Simulation summary

Q: What does EAM (force field) give for face-centered cubic Al ([001]–[110] shear strain: +3.38%)?
A: The elastic strain energy is 1.890 meV/atom and the shear stress is 1.089 GPa.

Q: What does r2SCAN give for CsRbCaCl₄ (No. 107) (+2.4% isotropic strain within the (001) plane)?
A: The elastic strain energy is 5.316 meV/atom and the direction-averaged in-plane stress σip (positive for tension) is 0.964 GPa.

Task: estimate the PBEsol result for LaLiSTe (No. 166) (-0.75% isotropic strain within the (101̄0) plane).
Answer: elastic strain energy 0.636 meV/atom and direction-averaged in-plane stress σip (positive for tension) -0.512 GPa

Q: What does AM05 give for AgCuSc₂Se₄ (No. 121) (uniaxial [001] strain of +1.5%, laterally clamped)?
A: The elastic strain energy is 0.985 meV/atom and the applied uniaxial stress (σ > 0 for tension) is 0.920 GPa.

Q: What does PBEsol give for Ruddlesden-Popper Ba2SnO4 (I4/mmm) (-1% uniaxial strain along [110])?
A: The elastic strain energy is 0.780 meV/atom and the applied uniaxial stress (σ > 0 for tension) is -1.551 GPa.

Task: estimate the r2SCAN result for β-AgAlO₂ (-2.4% isotropic strain within the (001) plane).
Answer: elastic strain energy 7.167 meV/atom and direction-averaged in-plane stress σip (positive for tension) -3.926 GPa

Task: estimate the LDA result for zinc-blende InP (F-43m) (+5.4% shear strain between [001] and [110]).
Answer: elastic strain energy 10.22 meV/atom and shear stress 2.454 GPa

Task: estimate the LDA result for CaPdF₆ (No. 225) (+1% isotropic strain within the (111) plane).
Answer: elastic strain energy 0.369 meV/atom and direction-averaged in-plane stress σip (positive for tension) 0.379 GPa

Task: estimate the GFN1-xTB (tight binding) result for rock-salt PbSe ([001]–[110] shear strain: +1.8%).
Answer: elastic strain energy 0.478 meV/atom and shear stress 0.333 GPa

Task: estimate the LDA result for MgZnSe₂ (No. 115) (+2.25% biaxial strain parallel to (001), zero out-of-plane strain).
Answer: elastic strain energy 8.742 meV/atom and direction-averaged in-plane stress σip (positive for tension) 2.631 GPa

Task: estimate the PBEsol result for K3F2Br (Immm) (+3% uniaxial strain along [100]).
Answer: elastic strain energy 1.430 meV/atom and applied uniaxial stress (σ > 0 for tension) 0.606 GPa

Q: What does PBEsol give for In2PAs (P3m1) (+2.4% biaxial strain in the (0001) plane, other dimensions held)?
A: The elastic strain energy is 13.02 meV/atom and the direction-averaged in-plane stress σip (positive for tension) is 3.099 GPa.

Q: What does r2SCAN give for GaAlN2 (R-3m) (+4.5% shear strain between [0001] and [1-100])?
A: The elastic strain energy is 8.781 meV/atom and the shear stress is 7.071 GPa.

Task: estimate the PET-OMAD-S+D3(BJ) (machine-learned potential) result for stishovite (SiO₂) (uniaxial [100] strain of -2%).
Answer: elastic strain energy 3.186 meV/atom and applied uniaxial stress (σ > 0 for tension) -6.934 GPa

Q: What does vdW-DF2 give for gray Se (-0.75% isotropic strain within the (101̄0) plane)?
A: The elastic strain energy is 0.470 meV/atom and the direction-averaged in-plane stress σip (positive for tension) is -0.304 GPa.

Q: What does PBEsol give for scheelite-type LuVO4 (I41/a) (+0.5% biaxial strain in the (110) plane)?
A: The elastic strain energy is 0.393 meV/atom and the direction-averaged in-plane stress σip (positive for tension) is 1.129 GPa.

Q: What does PET-OMat-S (machine-learned potential) give for MgPb2SnS4 (P2/m) (+2.4% uniaxial strain along [100])?
A: The elastic strain energy is 2.503 meV/atom and the applied uniaxial stress (σ > 0 for tension) is 1.401 GPa.

Task: estimate the r2SCAN result for HgPbSe₂ (No. 115) (+1% isotropic strain within the (110) plane).
Answer: elastic strain energy 0.369 meV/atom and direction-averaged in-plane stress σip (positive for tension) 0.167 GPa

Task: estimate the LDA result for KLi2F3 (Immm) (+1.6% biaxial strain in the (010) plane).
Answer: elastic strain energy 1.916 meV/atom and direction-averaged in-plane stress σip (positive for tension) 1.694 GPa

Task: estimate the PET-OMat-S (machine-learned potential) result for MoNi₂Al (No. 123) ([110]–[001] shear strain: +4.5%).
Answer: elastic strain energy 11.35 meV/atom and shear stress 6.431 GPa

Task: estimate the r2SCAN result for AlBAs₂ (No. 115) (-1% isotropic strain within the (100) plane).
Answer: elastic strain energy 2.725 meV/atom and direction-averaged in-plane stress σip (positive for tension) -2.426 GPa

Task: estimate the TM result for HgTe (No. 216) (uniaxial [110] strain of -1.5%, laterally clamped).
Answer: elastic strain energy 1.405 meV/atom and applied uniaxial stress (σ > 0 for tension) -0.879 GPa

Q: What does SevenNet-0 (machine-learned potential) give for InAl₃P₂Sb₂ (No. 8) (+1% isotropic strain within the (001) plane)?
A: The elastic strain energy is 1.313 meV/atom and the direction-averaged in-plane stress σip (positive for tension) is 0.797 GPa.

Q: What does r²SCAN+D4 give for In₃Al₃NP₅ (No. 156) (uniaxial [11̄00] strain of +0.5%)?
A: The elastic strain energy is 0.163 meV/atom and the applied uniaxial stress (σ > 0 for tension) is 0.539 GPa.

Q: What does r2SCAN give for In₄GaP₂Sb₃ (No. 160) (+1.6% isotropic strain within the (0001) plane)?
A: The elastic strain energy is 5.161 meV/atom and the direction-averaged in-plane stress σip (positive for tension) is 1.679 GPa.

Q: What does r2SCAN give for Na4ZnAs2 (R-3m) (-0.8% biaxial strain in the (0001) plane)?
A: The elastic strain energy is 0.604 meV/atom and the direction-averaged in-plane stress σip (positive for tension) is -0.462 GPa.

Q: What does PET-OMAD-S (machine-learned potential) give for Ga₂AlBN₄ (No. 111) (+1.5% biaxial strain parallel to (001), zero out-of-plane strain)?
A: The elastic strain energy is 6.690 meV/atom and the direction-averaged in-plane stress σip (positive for tension) is 7.210 GPa.

Q: What does r2SCAN give for SnSi₃ (No. 160) (+0.8% isotropic strain within the (0001) plane)?
A: The elastic strain energy is 1.673 meV/atom and the direction-averaged in-plane stress σip (positive for tension) is 1.397 GPa.

Q: What does PBEsol give for Hg3ZnSTe3 (R3m) (+2.4% biaxial strain in the (11-20) plane)?
A: The elastic strain energy is 7.593 meV/atom and the direction-averaged in-plane stress σip (positive for tension) is 1.701 GPa.

Task: estimate the PET-OMat-S (machine-learned potential) result for Ga₂NP (No. 156) (+1.2% isotropic strain within the (101̄0) plane).
Answer: elastic strain energy 3.091 meV/atom and direction-averaged in-plane stress σip (positive for tension) 2.496 GPa

Task: estimate the LDA result for Zn₄As₂IBr (No. 82) (-0.8% isotropic strain within the (100) plane).
Answer: elastic strain energy 0.537 meV/atom and direction-averaged in-plane stress σip (positive for tension) -0.437 GPa

Q: What does PBEsol give for Cu2InGaSe2S2 (Fmm2) (-2.25% uniaxial strain along [010], other dimensions held)?
A: The elastic strain energy is 4.503 meV/atom and the applied uniaxial stress (σ > 0 for tension) is -3.088 GPa.